Computed values

## TiIr4Al in F-43m
MACE-MPA-0 (machine-learned potential) results
shear modulus (Hill average): 59.00 GPa
Young's modulus (Hill average): 163.2 GPa
elastic constant C11: 284.8 GPa
elastic constant C12: 207.7 GPa
elastic constant C44: 78.44 GPa
Poisson's ratio (Hill average): 0.383